First-principles data

Hf₂IrMn (P4/mmm, tetragonal) / PET-OMat-S (machine-learned potential) / shear modulus (Hill average) 84.19 GPa / Young's modulus (Hill average) 219.4 GPa / elastic constant C11 296.3 GPa / elastic constant C12 133.0 GPa / elastic constant C13 116.0 GPa / elastic constant C33 349.6 GPa
Zn5Se3Te2 (R3m) / Stillinger-Weber (force field) / shear modulus (Hill average) 30.76 GPa / Young's modulus (Hill average) 81.16 GPa / elastic constant C11 139.1 GPa / elastic constant C12 63.82 GPa / elastic constant C13 45.23 GPa / elastic constant C33 100.9 GPa
BCPdY (P4/nmm, tetragonal) / PET-MAD-S 1.6 (machine-learned potential) / shear modulus (Hill average) 81.98 GPa / Young's modulus (Hill average) 207.5 GPa / elastic constant C11 244.7 GPa / elastic constant C12 103.6 GPa / elastic constant C13 89.08 GPa / elastic constant C33 276.7 GPa
C₂NZr₆ (P4₂/mnm, tetragonal) / PET-OMAD-S (machine-learned potential) / shear modulus (Hill average) 75.79 GPa / Young's modulus (Hill average) 195.8 GPa / elastic constant C11 205.0 GPa / elastic constant C12 155.9 GPa / elastic constant C13 94.41 GPa / elastic constant C33 315.6 GPa
Si₁₀Ta₂W₃ (C2/m, monoclinic) / PET-OMat-S (machine-learned potential) / shear modulus (Hill average) 148.6 GPa / Young's modulus (Hill average) 357.2 GPa / Poisson's ratio (Hill average) 0.202 / longitudinal speed of sound in a polycrystal 6.512 km/s / transverse speed of sound in a polycrystal 3.980 km/s / elastic Debye temperature 541.7 K
AsITe (P2₁/m, monoclinic) / MACE-MPA-0+D3(BJ) (machine-learned potential) / shear modulus (Hill average) 12.46 GPa / Young's modulus (Hill average) 32.34 GPa / Poisson's ratio (Hill average) 0.298
ordered Ba₃Sn₀.₅Ge₀.₅O (Fm3̄m, cubic) / MACE-MPA-0 (machine-learned potential) / shear modulus (Hill average) 23.36 GPa / Young's modulus (Hill average) 59.01 GPa / highest zone-centre vibration of the computed cell 272.5 cm⁻¹ / Poisson's ratio (Hill average) 0.263 / longitudinal speed of sound in a polycrystal 3.676 km/s / transverse speed of sound in a polycrystal 2.084 km/s
Ge₂YZn₂ (Cmcm, orthorhombic) / PET-MAD-S 1.6 (machine-learned potential) / shear modulus (Hill average) 36.58 GPa / Young's modulus (Hill average) 94.39 GPa / Poisson's ratio (Hill average) 0.290 / longitudinal speed of sound in a polycrystal 4.338 km/s / transverse speed of sound in a polycrystal 2.359 km/s / elastic Debye temperature 296.6 K
IrPt₂Rh (F222, orthorhombic) / MACE-MPA-0 (machine-learned potential) / shear modulus (Hill average) 118.6 GPa / Young's modulus (Hill average) 313.2 GPa / energy of mixing from RhPt3 and RhIr3 in the I4/mmm structure 33.27 meV/atom / Poisson's ratio (Hill average) 0.321 / longitudinal speed of sound in a polycrystal 4.839 km/s / transverse speed of sound in a polycrystal 2.486 km/s
Ga₂SeSi (I4̄2d, tetragonal) / hybrid DFT (HSE06) / shear modulus (Hill average) 37.87 GPa / Young's modulus (Hill average) 94.33 GPa / elastic constant C11 94.04 GPa / elastic constant C12 45.51 GPa / elastic constant C13 43.46 GPa / elastic constant C33 103.5 GPa
Hf₆In₂N (Fm3̄m, cubic) / PET-OMat-S (machine-learned potential) / shear modulus (Hill average) 39.03 GPa / Young's modulus (Hill average) 106.0 GPa / elastic constant C11 151.6 GPa / elastic constant C12 110.9 GPa / elastic constant C44 60.22 GPa / Poisson's ratio (Hill average) 0.358
Mg₂NbPd₃ (P4/mmm, tetragonal) / PET-MAD-S 1.6 (machine-learned potential) / shear modulus (Hill average) 44.97 GPa / Young's modulus (Hill average) 118.8 GPa / elastic constant C11 161.8 GPa / elastic constant C12 70.29 GPa / elastic constant C13 97.66 GPa / elastic constant C33 136.1 GPa